{"compound": "Si(100)-2×1 saturated with one NH₂ and one H per dimer (NH₂ groups aligned on one side of the row)", "system": "band of the rock of NH2 bonded to Hf and Si (one mode per cell) at the reacting site after the step N-H* + HfCl4 → N-HfCl3* + HCl, 1.2 nm² cell", "method": "rev-vdW-DF2", "remark": "not checked against measurements; the product may have lower forms", "infrared intensity (per cell, field normal to the surface) [km/mol]": 0.0}
{"compound": "ZrO₂ in the tetragonal P42/nmc structure with La replacing 6.25% of the cations, charge-balanced by vacancies on 1.56% of the O sites", "system": "clamped to the polar phase's (001) plane at 0% biaxial strain, in its own lowest orientation, one quasi-random Zr30La2O63 cell", "method": "DFT (LDA)", "remark": "not checked against measurements", "mean optical permittivity": 5.48}
{"compound": "isolated system of one neutral helium atom and one neutral thallium atom", "system": "lowest electronic state found, positive if the Tl end is positive", "method": "scalar-relativistic r2SCAN", "dipole moment (0.8 Å apart) [D]": -2.54, "dipole moment (0.9 Å apart) [D]": -3.06, "dipole moment (1 Å apart) [D]": -3.18, "dipole moment (1.1 Å apart) [D]": -3.01, "dipole moment (1.2 Å apart) [D]": -2.72, "dipole moment (1.3 Å apart) [D]": -2.41}
{"compound": "B2 AuCd", "space_group": "Pm3̄m", "method": "LAK", "remark": "not checked against measurements; the lattice has imaginary phonons at 295 K in one or more functionals", "ballistic conductance per area (across the (001) plane) [×10¹⁵ S/m²]": 0.808, "ballistic conductance per area (across the (110) plane) [×10¹⁵ S/m²]": 0.793, "ballistic conductance per area (across the (111) plane) [×10¹⁵ S/m²]": 0.824, "ballistic conductance per area (mean over all planes) [×10¹⁵ S/m²]": 0.803}
{"compound": "the reaction chain-C6* → 2 CCC* on Si-terminated IrSi(011) (axes b < a < c)", "system": "chain-C6: a chain of bare carbon atoms", "method": "rev-vdW-DF2", "C-C distance in the transition state (breaking bond) [Å]": 2.21, "magnitude of the transition state's imaginary frequency (rigid slab) [cm-1]": 378, "net Bader charge on the adsorbate in the transition state [e]": -3.35, "zero-point correction to the forward barrier [eV]": -0.10}
{"compound": "amorphous 1:3:6 indium-gallium-zinc oxide", "system": "Ga atom (bonded to 4 O; 3.77 Å from the defect) at an O vacancy (charge 0; the missing O was bonded to 1 Ga and 2 Zn; nearest metals Zn at 1.6 Å, Ga at 1.6 Å, Zn at 2.2 Å, Zn at 2.6 Å and Ga at 3.3 Å)", "method": "DFT (r2SCAN)", "remark": "not checked against measurements; a learned potential made the glass; with the core hole its sign may differ", "initial-state Ga 1s binding-energy shift (relative to its element's mean in the defect-free film) [eV]": 0.10, "initial-state Ga 1s binding-energy shift (relative to the same atom without the defect) [eV]": 0.05}
{"compound": "isolated system of one neutral ruthenium atom and one neutral antimony atom", "system": "lowest electronic state found, the interaction energy over the bare nuclei's repulsion", "method": "scalar-relativistic r2SCAN", "remark": "not checked against measurements", "screening function (0.35 Å apart)": 0.0938, "screening function (0.4 Å apart)": 0.0738, "screening function (0.45 Å apart)": 0.0598, "screening function (0.5 Å apart)": 0.0494, "screening function (0.6 Å apart)": 0.0339, "screening function (0.7 Å apart)": 0.0227}
{"compound": "α-quartz SiO₂", "space_group": "P3₂21", "system": "B substitutional on Si, charge +1, spin 1, about C2 symmetry, nucleus: O with 2 Si at 1.60 to 1.62 Å, 3.49 Å from the atom with the most spin, mean of 2 alike", "method": "hybrid DFT (HSE06)", "remark": "a lower, rearranged state exists; HSE06, which gave the structure, may spread the hole too far", "net p spin on the atom (in its PAW sphere) [electrons]": 0.020}
{"compound": "gas-phase reaction InF3(NMe3) → InF3 + NMe3", "method": "a collision-limit estimate on ωB97M(2)//PBE0-D3(BJ)", "remark": "not checked against measurements", "log10 of an upper bound on the high-pressure rate constant in s⁻¹ (200 °C)": -0.3, "log10 of an upper bound on the high-pressure rate constant in s⁻¹ (300 °C)": 2.9, "log10 of an upper bound on the high-pressure rate constant in s⁻¹ (400 °C)": 5.2}
{"compound": "decomposition of adsorbed (CH₃)₂NNH₂ to adsorbed CH₃N(CH₃)NH and adsorbed H on the nitrogen-terminated (101̄1) face of ε-TaN", "method": "rev-vdW-DF2", "remark": "not checked against measurements", "reaction energy (each species adsorbed separately) [eV]": -1.43}
{"compound": "Al₃Sc(111) slab with one Ir atom substituted at the Al site 4.9 Å below its Al/Sc-terminated surface", "method": "BEEF-vdW on rescaled rev-vdW-DF2 geometries", "remark": "the same calculation in rev-vdW-DF2 missed its lab check on pure metals", "substitution energy (Ir taken from solid Ir, Al returned to solid Al) [eV]": -0.94}
{"compound": "ZnSe", "system": "P substitutional on Se", "method": "DFT (r2SCAN)", "distance from the P atom to its nearest neighbour, Zn (charge 0) [Å]": 2.30, "displacement of the P atom from the lattice site (charge 0) [Å]": 0.05}
{"compound": "wurtzite Ga₀.₇₅Sc₀.₂₅N alloyed with In at 12.5% of the cation sites", "system": "stress-free, one quasi-random Ga30Sc12In6N48 cell, single domain", "method": "DFT (r2SCAN)", "remark": "not checked against measurements", "elastic constant C11 [GPa]": 282, "elastic constant C12 [GPa]": 133, "elastic constant C13 [GPa]": 115, "elastic constant C33 [GPa]": 253, "elastic constant C44 [GPa]": 75}
{"compound": "clean Si(001)-2×1", "system": "reaction SiH4(g) → SiH3* + H* (dissociative adsorption; SiH3 goes to the As atom and H to the Si atom) at the two atoms of one dimer (bare Si and bare As), 2.36 nm² cell", "method": "transition-state theory on r2SCAN+rVV10", "remark": "this method missed its lab check on barriers", "log10 of the rate of crossing the barrier in s⁻¹ (from the gas at 1 Torr, per free site, 400 °C)": 0.5, "log10 of the rate of crossing the barrier in s⁻¹ (from the gas at 1 Torr, per free site, 600 °C)": 1.2, "log10 of the rate of crossing the barrier in s⁻¹ (from the gas at 1 Torr, per free site, 800 °C)": 1.6, "log10 of the rate of crossing the barrier in s⁻¹ (from the gas at 1 Torr, per free site, 1000 °C)": 2.0}
{"compound": "aqueous cleavage of the Si-O bond of Si(OSi(OH)3)(OH)2-OSi(OH)3 (a cluster model of SiO2) by HF with H3O⁺", "system": "3 further explicit waters, etchant at 1 mol/L, its parts already together, associative path", "method": "LC-ωPBE-D3(BJ)/SMD//B3LYP-D4", "remark": "this method missed its lab check", "Gibbs energy of the product complex relative to the separated reactants (25 °C) [kJ/mol]": 10.9}
{"compound": "F⁻-induced rupture of the Si–Si bond in the model silicon cluster Si(SiH₃)(OH)₂-SiH₃ in water with NH₄⁺ present", "system": "3 further explicit waters, etchant at 1 mol/L, its parts already together, associative path", "method": "ωB97M-V/SMD//B3LYP-D4", "remark": "this method missed its lab check", "Gibbs energy of the reactant complex relative to the separated reactants (25 °C) [kJ/mol]": 13.9, "Gibbs energy of the first transition state relative to the separated reactants (Si-F forms, 25 °C) [kJ/mol]": 36.0, "Gibbs energy of the first intermediate relative to the separated reactants (adduct, 25 °C) [kJ/mol]": 25.7, "Gibbs energy of the second transition state relative to the separated reactants (Si-Si breaks, 25 °C) [kJ/mol]": 40.4, "Gibbs energy of the second intermediate relative to the separated reactants (with the bond broken and a new group on the center, 25 °C) [kJ/mol]": 26.9, "Gibbs energy of the third transition state relative to the separated reactants (H transfer, 25 °C) [kJ/mol]": 31.2}
{"compound": "amorphous InGaZnO₄ at zero adsorbate coverage", "system": "1.16 nm² cell", "method": "HSE06//r2SCAN+rVV10", "remark": "one patch of a glass that a learned potential made", "highest occupied level of the slab's upper half (relative to vacuum) [eV]": -8.01, "lowest unoccupied level of the slab's upper half (relative to vacuum) [eV]": -4.99}
{"compound": "rutile GeO₂", "system": "Ru substitutional on Ge, in its lowest form at each charge", "method": "DD-r2SCAN", "remark": "not checked against measurements", "relaxation volume (charge +1, Fermi level at the valence band top) [Å³]": 4.3, "relaxation volume (charge +1, Fermi level at the conduction band bottom) [Å³]": 12.7}
{"compound": "Nb", "space_group": "Im3̄m", "system": "substitutional vanadium", "method": "RPBE + defect scattering theory", "remark": "it's magnetic in only some functionals", "residual resistivity in the dilute limit [μΩ cm per at.%]": 0.283}
{"compound": "gaseous ZnCl(OH)", "system": "name: chloro(hydroxo)zinc", "method": "ωB97M-V//ωB97X-D3(BJ)", "Zn 4s share of the extra electron's orbital in the relaxed anion [%]": 57, "Cl 3p share of the extra electron's orbital in the relaxed anion [%]": 11, "O 2p share of the extra electron's orbital in the relaxed anion [%]": 8, "share of the extra electron's orbital in the relaxed anion that lies outside the free atoms' occupied shells [%]": 21, "root-mean-square radius of the extra electron's orbital in the relaxed anion [Å]": 2.0}
{"compound": "gaseous Co(NO)(SMe2)", "system": "name: (dimethyl sulfide)(nitrosyl)cobalt", "method": "ωB97M-V//ωB97X-D3(BJ)", "remark": "not checked against measurements; spin-contaminated; a ground state's spin is unsure", "adiabatic ionization energy [eV]": 6.06}
{"compound": "m-HfO₂", "system": "interstitial Ni, charge +2, atom: Hf with 7 O at 2.06 to 2.21 Å and 1 Ni at 2.52 Å, 2.5 Å from the defect", "method": "r2SCAN ΔSCF", "remark": "such values missed their lab check, which had only other elements; the frozen core may make Hf's shifts 10 to 20% too large", "core-level Hf 4f binding-energy shift (relative to the perfect crystal) [eV]": 0.37, "initial-state part of the Hf 4f shift (relative to the perfect crystal) [eV]": 0.47, "final-state (screening) part of the Hf 4f shift (relative to the perfect crystal) [eV]": -0.10}
{"compound": "Si₀.₅Ge₀.₅(100)-(2×1), one H on each dimer atom, with 4.9 H nm⁻² subsequently substituted by Cl", "system": "reaction H(surface) + 1/2 Cl2(g) → Cl(surface) + 1/2 H2(g), 1.23 nm² cell", "method": "HSE06//r2SCAN+rVV10", "remark": "r2SCAN+rVV10 missed its lab check on metals; one random arrangement of the alloy", "mean reaction energy (from zero up to this coverage) [eV]": -1.54}
{"compound": "the reaction Ta(CH3)3Cl2* → Ta(CH3)2Cl2* + CH3* on Al-terminated Al3Ta(110)", "method": "harmonic transition-state theory on optB88-vdW//rev-vdW-DF2", "remark": "the same calculation in rev-vdW-DF2 missed its lab check on barriers; DFT didn't follow the whole path", "log10 of the backward rate constant in s⁻¹ (300 °C, per site at unit coverages)": -6.4, "log10 of the reaction probability per collision from the gas (300 °C)": -4.1}
{"compound": "additional copper atom in the amorphous Si₂N₂O matrix", "system": "mean over cells' lowest sites", "method": "HSE06 on r2SCAN geometries", "remark": "not checked against measurements; a learned potential made the glass; the guest binds to a flaw of the glass in some cells; inside a band", "transition level above valence band (+2/+1) [eV]": -0.12}
{"compound": "Mg2Ir5B2As", "space_group": "P4/mbm", "system": "r2SCAN structure", "method": "HSE06 + Boltzmann transport with a constant relaxation time", "remark": "the same calculation in r2SCAN missed its lab check on Hall coefficients for a constant mean free path; may not be converged; so anisotropic that a polycrystal's value can lie far from the mean", "ordinary weak-field Hall coefficient at 295 K (negative if electron-like) (field along a) [×10⁻¹⁰ m³/C]": 1.59, "ordinary weak-field Hall coefficient at 295 K (negative if electron-like) (field along c) [×10⁻¹⁰ m³/C]": -4.85, "ordinary weak-field Hall coefficient at 295 K (negative if electron-like) (averaged over directions) [×10⁻¹⁰ m³/C]": -0.557}
{"compound": "electron-impact dissociative attachment of HOCl gas forming ClO and H⁻", "method": "CCSD(T)//ωB97X-D3(BJ)", "remark": "not checked against measurements", "thermochemical threshold energy at 0 K [eV]": 3.31}
{"compound": "amorphous 3:1:2 indium-gallium-zinc oxide", "system": "Ga atom (bonded to 4 O; 2.88 Å from the defect) at interstitial H (charge +1; as a hydroxyl; nearest metals Zn at 2.3 Å, Ga at 2.4 Å, Zn at 2.7 Å, In at 2.8 Å and Ga at 2.9 Å)", "method": "LAK on r2SCAN geometries", "remark": "such values missed their lab check; a learned potential made the glass; the sign means little, as η is near 1", "quadrupole coupling C_Q of ⁷¹Ga [MHz]": 12.1}
{"compound": "IrAl", "space_group": "Pm-3m", "system": "free-standing 2.96 nm thick (110) film, 14 atomic layers, 300 K, current along [001]", "method": "DFT (r2SCAN)", "remark": "not checked against measurements", "ballistic conductance per width [G₀/nm]": 15.9, "ballistic conductance per cross-sectional area [×10¹⁵ S/m²]": 0.415, "ratio to the bulk's ballistic conductance per area": 1.29, "ratio to the bulk's conductivity (at the same constant relaxation time)": 1.05}
{"compound": "CCCCC* → CCCC* + C* step on the tetragonal MoSi₂(112) surface with Si termination", "method": "RPBE//rev-vdW-DF2", "remark": "the surface itself rearranges", "activation barrier from the adsorbed reactant [eV]": 1.90}
{"compound": "Si₄₆N₃₂C₂₆H₂₈ model of a-SiCN:H at 21 at% H", "system": "reaction Si-H + NH3 → Si-NH2 + H2 of one molecule with one Si-H bond, at one 1.49 Å bond picked for a low transition state, with the attacked Si bonded to 1 H and 3 N, and the leaving H to 1 Si", "method": "r2SCAN on r2SCAN+rVV10 geometries", "remark": "the same calculation in r2SCAN+rVV10 missed its lab check on reaction energies; the glass is a bond-switching model; this glass's gap and easiest reactions may be those of defects", "reaction energy (from the free gas and the empty glass, with the by-product removed to the gas, negative if favourable) [eV]": -0.71}
{"compound": "Ge", "system": "interstitial Zn, net spin 1 μB at charge +1 and 0 μB at charge 0", "method": "hybrid DFT (HSE06)", "remark": "such values missed their lab check", "relaxation energy (charge +1, from the geometry of charge 0) [eV]": 0.01, "Huang Rhys factor (charge +1, from the geometry of charge 0)": 0.60, "effective phonon energy (charge +1, along the +1/0 configuration coordinate) [meV]": 19, "relaxation energy (charge 0, from the geometry of charge +1) [eV]": 0.01, "Huang Rhys factor (charge 0, from the geometry of charge +1)": 0.59, "effective phonon energy (charge 0, along the +1/0 configuration coordinate) [meV]": 19}